When an atomically thin sheet of mercuric iodide is calculated with HSE06@PBE, the calculated energy gap is 2.82 eV.

When 3R-molybdenum diselenide (-3% (0001) biaxial strain) is calculated with PET-MAD-S 1.6+D3(BJ) (machine-learned potential), the atomic volume is 19.7 Å³ per atom.

When Si4C3Ge [Cm] (-4.5% uniaxial strain along [100]) is calculated with DFT (PBE), the density of states N(E) averaged over approximately EF ± 0.2 eV is 0.111 states/eV per atom, the E(ε) − E(0) is 23.56 meV atom⁻¹ and the uniaxial tensile stress (negative in compression) is -12.66 GPa.

We ran SevenNet-l3i5+D3(BJ) (machine-learned potential) on In4Se3S [No. 160] and found that its atomic volume is 28.9 Å³ per atom.

When FeAl2B6 [No. 12] is calculated with PW91 (remark: doubtful: it includes the strain energy of another functional's geometry), the formation energy per atom is -0.08 eV per atom.

We ran PET-MAD-S 1.6 (machine-learned potential) on Li2PdAu [No. 225] and found that its atomic volume is 13.6 Å³ per atom.

When Pb2Si4C5Ge [No. 156] is calculated with rev-vdW-DF2, the density of states N(E) averaged over approximately EF ± 0.4 eV is 0.145 states/eV per atom.

When LiCa2LaTi4O12 [No. 139] (external pressure of 4 GPa) is calculated with PBE+U, the calculated energy gap is 2.45 eV.

We ran HSE06@PBE on zincblende SiGe and found that its calculated minimum direct energy gap is 2.496 eV.

We ran PET-OMat-S (machine-learned potential) on an atomically thin sheet of SnSSe and found that its formation energy per atom is -0.36 eV per atom.

We ran DFT (PBEsol) on TaWGe2Si2 [No. 38] and found that its calculated energy gap is 0.00 eV.

We ran DFT (PBE) on Pb2SnTiO6 [No. 25] and found that its theoretical density is 8.130 g/cm³, its mean distance to the closest neighbouring atom is 2.063 Å, its unit-cell edge length a is 4.030 Å, its b is 7.990 Å, its lattice parameter c is 4.294 Å and its average Sn-site bond length (6 nearest neighbors) is 2.093 Å.

When B4PN3 [P-43m] is calculated with DFT (PBE), the me* is 0.35 m_e.

When NbPdGe [P4/nmm] is calculated with DFT (PBEsol), the density of states N(E) averaged over approximately EF ± 0.2 eV is 0.670 states/eV per atom.

We ran HSE06+D3(BJ) on an atomically thin sheet of In2AlGaSe2Te2 (remark: doubtful) and found that its ionization energy is 6.10 eV.

We ran MACE-MPA-0 (machine-learned potential) on Co3Ag3Sn2 [No. 160] and found that its B0 is 81 GPa.

When tetragonal La2CoO4 [No. 139] is calculated with MACE-MPA-0 (machine-learned potential) (remark: without LO-TO splitting), the ω_max(Γ) is 542 cm⁻¹.

We ran DFT (PBEsol) on HfNb2WN4 [No. 25] and found that its density of states N(E) averaged over approximately EF ± 0.2 eV is 0.206 states/eV per atom.

We ran MACE-MPA-0 (machine-learned potential) on ScHf2Nb [No. 25] (-0.75% (001) biaxial strain) and found that its E(ε) − E(0) is 1.226 meV atom⁻¹ and its average in-plane normal stress (+ tensile, − compressive) is -1.229 GPa.

We ran DFT (PBE) on PtBi4 [No. 125] and found that its minimum optical phonon frequency ω_min at the Γ point (imaginary modes negative) is 40.82 cm⁻¹.

When sodium molybdate [No. 227] ((001) biaxial strain, ε∥ = +2%, ε⊥ = 0) is calculated with DFT (PBEsol), the E(ε) − E(0) is 4.033 meV atom⁻¹ and the average in-plane normal stress (+ tensile, − compressive) is 2.287 GPa.

We ran r2SCAN meta-GGA on an atomically thin sheet of tungsten diselenide (ε_biax = -0.5% in plane) and found that its me* is 0.33 m_e.

We ran DFT (PBEsol) on InCd3 [No. 221] and found that its B0 is 57 GPa.

When In4GaAlAs6 [No. 156] is calculated with PET-OMAD-S (machine-learned potential), the formation energy per atom is -0.23 eV per atom.